First-principles data

## Ca1 P1 Pt1 in #198
r2SCAN results
plasma energy ħω_p: 1.26 eV
Fermi-surface rms average of vF: 2.65 ×10⁵ m/s
figure of merit ρ0λ: 90.9 ×10⁻¹⁶ Ω m²

## Ru3 Sc4 Si1 in #123
r2SCAN results
plasma energy ħω_p: 5.45 eV
Fermi-surface rms average of vF: 6.12 ×10⁵ m/s
figure of merit ρ0λ: 10.7 ×10⁻¹⁶ Ω m²
minimum plasma frequency: 3.46 eV
maximum plasma frequency: 6.22 eV
resistivity–mean free path product along the best axis: 8.35 ×10⁻¹⁶ Ω m²

## Ge2 La6 Sb1 Se3 in #12
r2SCAN+rVV10 results
plasma energy ħω_p: 2.61 eV
Fermi-surface rms average of vF: 5.84 ×10⁵ m/s
figure of merit ρ0λ: 42.9 ×10⁻¹⁶ Ω m²
minimum plasma frequency: 2.32 eV
maximum plasma frequency: 2.81 eV
resistivity–mean free path product along the best axis: 37.5 ×10⁻¹⁶ Ω m²

## Mg5Au3 in P63/mcm
r2SCAN results
plasma energy ħω_p: 5.26 eV
Fermi-surface rms average of vF: 7.79 ×10⁵ m/s
figure of merit ρ0λ: 15.3 ×10⁻¹⁶ Ω m²
minimum plasma frequency: 4.88 eV
maximum plasma frequency: 5.94 eV
resistivity–mean free path product along the best axis: 12.4 ×10⁻¹⁶ Ω m²

## Cu1 Li1 O8 Pu2 in #65
r2SCAN+U results
plasma energy ħω_p: 0.98 eV
Fermi-surface rms average of vF: 3.50 ×10⁵ m/s
figure of merit ρ0λ: 197 ×10⁻¹⁶ Ω m²
minimum plasma frequency: 0.03 eV
maximum plasma frequency: 1.68 eV
resistivity–mean free path product along the best axis: 67.0 ×10⁻¹⁶ Ω m²

## Pd3Tl2Se2 in R-3m
r2SCAN results
plasma energy ħω_p: 3.02 eV
Fermi-surface rms average of vF: 3.89 ×10⁵ m/s
figure of merit ρ0λ: 22.8 ×10⁻¹⁶ Ω m²
minimum plasma frequency: 2.85 eV
maximum plasma frequency: 3.10 eV
resistivity–mean free path product along the best axis: 21.9 ×10⁻¹⁶ Ω m²

## TaVRh2 in P4/mmm
r2SCAN results
plasma energy ħω_p: 4.41 eV
Fermi-surface rms average of vF: 4.55 ×10⁵ m/s
figure of merit ρ0λ: 12.8 ×10⁻¹⁶ Ω m²
minimum plasma frequency: 3.19 eV
maximum plasma frequency: 4.91 eV
resistivity–mean free path product along the best axis: 10.4 ×10⁻¹⁶ Ω m²

## Pb3 Sb1 Zr5 in #193
r2SCAN results
plasma energy ħω_p: 2.72 eV
Fermi-surface rms average of vF: 3.93 ×10⁵ m/s
figure of merit ρ0λ: 27.7 ×10⁻¹⁶ Ω m²
minimum plasma frequency: 2.07 eV
maximum plasma frequency: 3.71 eV
resistivity–mean free path product along the best axis: 15.9 ×10⁻¹⁶ Ω m²

## Ru4 Si2 Zr1 in #62
r2SCAN results
plasma energy ħω_p: 1.13 eV
Fermi-surface rms average of vF: 1.76 ×10⁵ m/s
figure of merit ρ0λ: 75.7 ×10⁻¹⁶ Ω m²
minimum plasma frequency: 0.95 eV
maximum plasma frequency: 1.34 eV
resistivity–mean free path product along the best axis: 56.0 ×10⁻¹⁶ Ω m²

## Ge1 Ni9 Zn2 in #123
r2SCAN results
plasma energy ħω_p: 3.90 eV
Fermi-surface rms average of vF: 3.24 ×10⁵ m/s
figure of merit ρ0λ: 12.3 ×10⁻¹⁶ Ω m²
minimum plasma frequency: 3.46 eV
maximum plasma frequency: 4.10 eV
resistivity–mean free path product along the best axis: 11.0 ×10⁻¹⁶ Ω m²

## NaCl-type CeO
r2SCAN+U results
plasma energy ħω_p: 5.22 eV
Fermi-surface rms average of vF: 6.04 ×10⁵ m/s
figure of merit ρ0λ: 11.3 ×10⁻¹⁶ Ω m²

## Mn3CoIr12 in P4/mmm
r2SCAN results
plasma energy ħω_p: 4.87 eV
Fermi-surface rms average of vF: 3.71 ×10⁵ m/s
figure of merit ρ0λ: 8.68 ×10⁻¹⁶ Ω m²
minimum plasma frequency: 3.90 eV
maximum plasma frequency: 5.28 eV
resistivity–mean free path product along the best axis: 7.49 ×10⁻¹⁶ Ω m²

## B6 Cr1 Mn2 in #71
r2SCAN results
plasma energy ħω_p: 1.80 eV
Fermi-surface rms average of vF: 3.03 ×10⁵ m/s
figure of merit ρ0λ: 51.4 ×10⁻¹⁶ Ω m²
minimum plasma frequency: 1.47 eV
maximum plasma frequency: 2.15 eV
resistivity–mean free path product along the best axis: 37.7 ×10⁻¹⁶ Ω m²

## Cu3 Sc4 Te8 in #44
r2SCAN+rVV10 results
plasma energy ħω_p: 2.28 eV
Fermi-surface rms average of vF: 4.75 ×10⁵ m/s
figure of merit ρ0λ: 47.1 ×10⁻¹⁶ Ω m²
minimum plasma frequency: 2.22 eV
maximum plasma frequency: 2.39 eV
resistivity–mean free path product along the best axis: 43.1 ×10⁻¹⁶ Ω m²

## La2 Pt2 Si1 in #71
r2SCAN results
plasma energy ħω_p: 2.97 eV
Fermi-surface rms average of vF: 4.10 ×10⁵ m/s
figure of merit ρ0λ: 24.9 ×10⁻¹⁶ Ω m²
minimum plasma frequency: 2.50 eV
maximum plasma frequency: 3.60 eV
resistivity–mean free path product along the best axis: 18.7 ×10⁻¹⁶ Ω m²

## As1 Hf2 Sb1 in #160
r2SCAN results
plasma energy ħω_p: 0.95 eV
Fermi-surface rms average of vF: 3.58 ×10⁵ m/s
figure of merit ρ0λ: 208 ×10⁻¹⁶ Ω m²
minimum plasma frequency: 0.67 eV
maximum plasma frequency: 1.06 eV
resistivity–mean free path product along the best axis: 169 ×10⁻¹⁶ Ω m²

## Ca1 La1 Pt1 Rh1 in #38
r2SCAN results
plasma energy ħω_p: 1.57 eV
Fermi-surface rms average of vF: 3.56 ×10⁵ m/s
figure of merit ρ0λ: 78.3 ×10⁻¹⁶ Ω m²
minimum plasma frequency: 1.10 eV
maximum plasma frequency: 2.21 eV
resistivity–mean free path product along the best axis: 42.0 ×10⁻¹⁶ Ω m²

## Ag1 Ga1 In1 Mg1 in #160
r2SCAN results
plasma energy ħω_p: 6.18 eV
Fermi-surface rms average of vF: 10.7 ×10⁵ m/s
figure of merit ρ0λ: 14.5 ×10⁻¹⁶ Ω m²
minimum plasma frequency: 5.12 eV
maximum plasma frequency: 6.65 eV
resistivity–mean free path product along the best axis: 12.8 ×10⁻¹⁶ Ω m²

## Al1 O1 Sc3 in #65
r2SCAN results
plasma energy ħω_p: 2.59 eV
Fermi-surface rms average of vF: 2.94 ×10⁵ m/s
figure of merit ρ0λ: 22.6 ×10⁻¹⁶ Ω m²
minimum plasma frequency: 2.42 eV
maximum plasma frequency: 2.70 eV
resistivity–mean free path product along the best axis: 19.8 ×10⁻¹⁶ Ω m²

## Al3 Mn2 V3 in #71
r2SCAN results
plasma energy ħω_p: 3.42 eV
Fermi-surface rms average of vF: 3.84 ×10⁵ m/s
figure of merit ρ0λ: 16.9 ×10⁻¹⁶ Ω m²
minimum plasma frequency: 2.02 eV
maximum plasma frequency: 4.03 eV
resistivity–mean free path product along the best axis: 12.7 ×10⁻¹⁶ Ω m²

## Au2 Sb1 in #12
r2SCAN results
plasma energy ħω_p: 5.59 eV
Fermi-surface rms average of vF: 8.51 ×10⁵ m/s
figure of merit ρ0λ: 14.1 ×10⁻¹⁶ Ω m²
minimum plasma frequency: 4.71 eV
maximum plasma frequency: 6.04 eV
resistivity–mean free path product along the best axis: 12.4 ×10⁻¹⁶ Ω m²

## Co1 Sc4 Zn1 in #15
r2SCAN results
plasma energy ħω_p: 1.56 eV
Fermi-surface rms average of vF: 1.65 ×10⁵ m/s
figure of merit ρ0λ: 36.6 ×10⁻¹⁶ Ω m²
minimum plasma frequency: 1.42 eV
maximum plasma frequency: 1.70 eV
resistivity–mean free path product along the best axis: 33.3 ×10⁻¹⁶ Ω m²

## Ca1 In6 Pt4 in #121
r2SCAN results
plasma energy ħω_p: 2.76 eV
Fermi-surface rms average of vF: 3.80 ×10⁵ m/s
figure of merit ρ0λ: 26.8 ×10⁻¹⁶ Ω m²
minimum plasma frequency: 2.72 eV
maximum plasma frequency: 2.84 eV
resistivity–mean free path product along the best axis: 26.3 ×10⁻¹⁶ Ω m²

## Cu2 Pt2 Ti1 in #12
r2SCAN results
plasma energy ħω_p: 4.61 eV
Fermi-surface rms average of vF: 5.06 ×10⁵ m/s
figure of merit ρ0λ: 12.3 ×10⁻¹⁶ Ω m²
minimum plasma frequency: 3.88 eV
maximum plasma frequency: 5.04 eV
resistivity–mean free path product along the best axis: 10.6 ×10⁻¹⁶ Ω m²

## Au1 B2 Ca3 Pd9 in #164
r2SCAN results
plasma energy ħω_p: 3.52 eV
Fermi-surface rms average of vF: 5.57 ×10⁵ m/s
figure of merit ρ0λ: 23.0 ×10⁻¹⁶ Ω m²
minimum plasma frequency: 3.01 eV
maximum plasma frequency: 4.37 eV
resistivity–mean free path product along the best axis: 15.4 ×10⁻¹⁶ Ω m²

## FeRh2Zn in P4/mmm
r2SCAN results
plasma energy ħω_p: 5.14 eV
Fermi-surface rms average of vF: 8.02 ×10⁵ m/s
figure of merit ρ0λ: 16.1 ×10⁻¹⁶ Ω m²
minimum plasma frequency: 4.21 eV
maximum plasma frequency: 5.54 eV
resistivity–mean free path product along the best axis: 13.6 ×10⁻¹⁶ Ω m²

## Au5 Ca4 Si3 in #8
r2SCAN results
plasma energy ħω_p: 2.85 eV
Fermi-surface rms average of vF: 3.96 ×10⁵ m/s
figure of merit ρ0λ: 30.5 ×10⁻¹⁶ Ω m²
minimum plasma frequency: 1.76 eV
maximum plasma frequency: 3.89 eV
resistivity–mean free path product along the best axis: 15.5 ×10⁻¹⁶ Ω m²

## Sc2Zr3Zn2 in R3m
r2SCAN results
plasma energy ħω_p: 1.39 eV
Fermi-surface rms average of vF: 2.37 ×10⁵ m/s
figure of merit ρ0λ: 64.8 ×10⁻¹⁶ Ω m²
minimum plasma frequency: 1.05 eV
maximum plasma frequency: 1.53 eV
resistivity–mean free path product along the best axis: 56.5 ×10⁻¹⁶ Ω m²

## MnPt3Te8 in R-3m
r2SCAN+rVV10 results
plasma energy ħω_p: 2.54 eV
Fermi-surface rms average of vF: 5.06 ×10⁵ m/s
figure of merit ρ0λ: 39.9 ×10⁻¹⁶ Ω m²
minimum plasma frequency: 2.45 eV
maximum plasma frequency: 2.59 eV
resistivity–mean free path product along the best axis: 39.7 ×10⁻¹⁶ Ω m²

## S2 Te2 Y3 in #12
r2SCAN+rVV10 results
plasma energy ħω_p: 2.90 eV
Fermi-surface rms average of vF: 5.89 ×10⁵ m/s
figure of merit ρ0λ: 35.6 ×10⁻¹⁶ Ω m²
minimum plasma frequency: 2.31 eV
maximum plasma frequency: 3.64 eV
resistivity–mean free path product along the best axis: 23.1 ×10⁻¹⁶ Ω m²

## Au1 Ca4 Mg3 in #123
r2SCAN results
plasma energy ħω_p: 4.97 eV
Fermi-surface rms average of vF: 6.10 ×10⁵ m/s
figure of merit ρ0λ: 13.7 ×10⁻¹⁶ Ω m²
minimum plasma frequency: 4.79 eV
maximum plasma frequency: 5.05 eV
resistivity–mean free path product along the best axis: 13.0 ×10⁻¹⁶ Ω m²

## In2 S3 Sn2 in #15
r2SCAN+rVV10 results
plasma energy ħω_p: 0.56 eV
Fermi-surface rms average of vF: 3.51 ×10⁵ m/s
figure of merit ρ0λ: 654 ×10⁻¹⁶ Ω m²
minimum plasma frequency: 0.43 eV
maximum plasma frequency: 0.72 eV
resistivity–mean free path product along the best axis: 460 ×10⁻¹⁶ Ω m²